DFT results

1. cubic platinum dinitride [Pa-3, No. 205], Pt-site Rh (RhPt), 1 in 16: r²SCAN (remark: doubtful) substitution energy E_sub -0.1 eV
2. monoclinic Hf5C4N(1 0 0) surface [C2/m, No. 12], 4.7 Å film: HISS DOS within ~0.2 eV of EF 0.549 states/eV per atom
3. hexagonal W3Co2Al3 [P-62m, No. 189]: r²SCAN DOS within ~0.4 eV of EF 0.692 states/eV per atom
4. monoclinic SnGe3Si3C [Pm, No. 6]: GFN1-xTB (tight binding) (remark: doubtful: it includes the strain energy of another functional's geometry) enthalpy of mixing ΔH_mix from the R3m end members Ge4Si3C and Sn4Si3C -120.0 meV atom⁻¹
5. tetragonal AlBN2(1 0 0) surface [P-4m2, No. 115], 4.2 Å film: LAK electron affinity (EA) 3.7 eV
6. Ba2CdAsBi [Cmc21], (100) surface, 7.1 Å film: HSE06 electron affinity (EA) 3.1 eV
7. monoclinic Sr3Ag8In3 [C2/m, No. 12]: r²SCAN cell length a 15.00 Å, lattice constant b 9.906 Å, c-axis lattice parameter 4.764 Å
8. NiIn2 [Fddd], (010) surface, 7.0 Å film: LDA work function Φ 4.2 eV
9. monoclinic In2GaAlSe6 [C2/c, No. 15]: HSEsol calculated energy band gap 1.4 eV
10. cubic PdSnS [P213, No. 198], neutral S monovacancy (VS), 24-atom cell, from the pure elements: LDA (remark: doubtful: it includes the strain energy of another functional's geometry) energy of formation 2.6 eV
11. Au2InSn, (11-20) film, about 8 Å thick (on the ordered crystal's own axes), with Bi for the outermost In: LDA DOS within ~0.2 eV of EF 0.437 states/eV per atom
12. monoclinic Ag3Zn3Ga2(0 1 0) surface [C2/m, No. 12], 6.8 Å film: LDA (remark: doubtful: it includes the strain energy of another functional's geometry) surface energy per unit area 1.3 J/m^2
13. Ir3PtAl4 [Pmmm]: LDA calculated energy band gap 0.0 eV
14. orthorhombic Co2Pd6Ni(1 0 0) surface [Fmmm, No. 69], 3.8 Å film: r²SCAN magnetization M 0.8 Bohr magnetons per atom
15. monoclinic Ni6Cu4AlGa [C2/m, No. 12]: SevenNet-l3i5 (machine-learned potential) K0 164 GPa
16. orthorhombic Sr2CdSb2(0 1 0) surface [Cmc21, No. 36], 8.8 Å film: HSE12 valence band maximum below the vacuum level 3.3 eV